Computed values

Calculations on antipolar orthorhombic Pbca ZrO$_2$ with cation fractions of 6.25% yttrium and 6.25% tantalum (clamped to the polar phase's (001) plane at -2% biaxial strain, in its own lowest orientation, one quasi-random Zr28Y2Ta2O64 cell) with HSE06 on r2SCAN+rVV10 geometries (remark: not checked against measurements) yield a top of the occupied states relative to that of the polar orthorhombic Pca2_1 film, anion-aligned of -0.14 eV and a conduction-band offset relative to the polar Pca21 film (anion-aligned) of -0.22 eV.